At the r2SCAN+D4 level, CuNbBr6 (P1) shows a volume of 29 Å³/atom.
At the r2SCAN+rVV10 level, Al(NO<sub>3</sub>)(SeO<sub>3</sub>)·6H<sub>2</sub>O (R3, rhombohedral) shows a volume of 9 Å³/atom.
According to PBE, AgRuF<sub>8</sub> (P4/nmm, tetragonal) has a volume of 22 Å³/atom.
At the r2SCAN level, K<sub>2</sub>IrO<sub>3</sub> (Immm, orthorhombic) (remark: the magnetic order is undecided) shows a net moment of 0.0 μB/atom.